Computed values

| crystal | symmetry | system | theory | remark | result |
|---|---|---|---|---|---|
| amorphous InGaZnO4 (cooled at 3 K/ps) | - | O atom (of those within 4 Å) whose 1s level changes most at an O vacancy (charge 0) | r2SCAN with half a core hole | such values missed their lab check; a learned potential made the glass; some sites may ionize in a larger cell; some sites include a lasting rearrangement of the glass | O K-edge onset (σ = 0.25 Mb, 1 eV broadening, calibrated to expt. ZnO peak, avg. of 31 sites) 531.71 eV; min E_onset of the O K edge (31 sites, σ_abs = 0.25 Mb, broadening 1 eV, aligned to exp. ZnO peak) 530.79 eV; highest O K-edge XAS onset energy among 31 sites (at a cross section of 0.25 Mb, broadened by 1 eV, aligned to the experimental ZnO peak) 532.91 eV; standard deviation (1σ) of the O K-edge absorption onset over 31 sites 0.56 eV; mean O K-edge leading-edge position at 0.25 Mb for the 5 sites with 1 In and 2 Ga in the first coordination shell (1 eV broadening, calibrated to the experimental ZnO peak position) 531.92 eV |
| GaSb-I | - | substitutional I impurity at the Sb site (ISb) | DD-RSH-CAM | an unsure finite-size correction; spin-orbit coupling matters here, and is left out; a charge may not be stable | (0/2-) defect level above the top of the valence band 0.88 eV; (0/2-) defect level below the bottom of the conduction band 0.13 eV |
| cleavage by OH⁻ with N(CH₃)₄⁺ of the Si–N bond of Si(OSiH₃)₃–NHSiH₃, a silicon oxynitride cluster, in aqueous medium | - | 3 extra explicit H2O, [preassociated etchant] = 1 M, associative mechanism | r2SCAN-D4/SMD//B3LYP-D4 | this method missed its lab check | ΔG of the reactant complex vs. separated reactants (25 °C) 27.0 kJ/mol; ΔG of TS1 for Si-O bond formation at 25 °C with respect to the separate reactants 36.2 kJ/mol; Gibbs free energy change for forming the intermediate adduct from the separated reactants at 25 °C -6.4 kJ/mol; Gibbs free energy of TS2 (Si–N bond cleavage with 2 H transfers) relative to the separated reactants at 25 °C 33.9 kJ/mol; Gibbs free energy of the product complex relative to the separated reactants at 25 °C -44.4 kJ/mol |
| amorphous multicomponent oxide with In, Ga and Zn cations in a mole ratio of 1:4:1 | - | O atom (neighbours Zn at 1.93 Å (which has 5 O), Zn at 1.95 Å (4 O), Ga at 2.05 Å (5 O), In at 2.47 Å (4 O); 3.47 Å from the defect) at an O vacancy (charge 0; the missing O was bonded to 1 In, 1 Ga and 1 Zn; nearest metals Ga at 1.5 Å, In at 1.8 Å, Zn at 2.5 Å, Ga at 3.3 Å and Ga at 3.5 Å) | r2SCAN with a full core hole | such values missed their lab check; a learned potential made the glass | O K-edge absorption onset shift relative to the same atom without the defect -0.41 eV; O K-edge XAS centroid shift vs. the same atom in the defect-free structure 0.06 eV |
| gaseous Ti(CH3CH(CH3)O)3(NH2NH) | - | - | ωB97X-D3(BJ) | - | electric dipole moment 2.18 D |
| monoclinic O₂Zr | P2₁/c | substitutional Ni impurity at the Zr site (NiZr), charge +1, spin 1/2, about C1 symmetry, nucleus: O with 1 Ni at 1.87 Å and 3 Zr at 2.19 to 2.32 Å, 3.8 Å from the atom with the most spin | r2SCAN on HSE06 geometries | a lower, rearranged state exists | eQV_zz/h at the ¹⁷O nucleus -7.06 MHz; atomic spin population (Voronoi partitioning) -0.014 electrons |
| HfF4(100) | - | ligand transfer F* + SiHCl(CH3)2 → Cl* + SiHF(CH3)2, which hands Cl to a top Hf atom (originally bonded to 6 F), 1.52 nm² cell | rev-vdW-DF2//r2SCAN+rVV10 | not checked against measurements | energy of the most stable bound configuration located relative to reactants at infinite separation -1.09 eV; energy change from the most tightly bound state found to the separated products 0.98 eV |
| amorphous In-Zn oxide (In:Zn = 2:1) | - | O atom (bonded to 3 In and 2 Zn at 2.00 to 2.54 Å), defect-free, quenched sample 5 | LAK on r2SCAN geometries | such values missed their lab check; a learned potential made the glass | electric quadrupole coupling constant C_Q of the O-17 nucleus 2.45 MHz |